First-principles data

crystal, symmetry, method, result
monoclinic CaOBr, "C2/m, No. 12", DFT (r2SCAN), "wavenumber of the lowest-lying optical phonon at the Brillouin zone centre (negative if imaginary) 62.19 1/cm; κl,avg (300 K) 2.850 W m⁻¹ K⁻¹; average κL at 300 K (isotopically pure) 2.863 W m⁻¹ K⁻¹"
hexagonal MgCu5, "P6/mmm, No. 191", DFT (PBEsol), average DOS within approximately ±0.2 eV of the Fermi level 0.339 states/eV per atom; modulus of rigidity (Hill average) 50.63 GPa; Hill-averaged Young's modulus 133.4 GPa; elastic stiffness constant C11 181.5 GPa; elastic stiffness constant C12 86.57 GPa; elastic stiffness constant C13 82.49 GPa